First-principles data

When V6Cu3Ag [Amm2] is calculated with DFT-r2SCAN, the mean bond length at the Ag site for 14-fold coordination is 2.775 Å.

We ran DFT-r2SCAN on Sc8Ag3AuHg2Al2 [Cm] and found that its mean bond length at the Ag site for 14-fold coordination is 3.170 Å and its mean bond length at the Au site for 14-fold coordination is 3.180 Å.

We ran DFT-r2SCAN on TiCu3AgAl [Amm2] and found that its mean bond length at the Ag site for 14-fold coordination is 2.796 Å.

When Ta8AgAu3 [P1] is calculated with DFT-r2SCAN, the mean bond length at the Ag site for 14-fold coordination is 3.056 Å.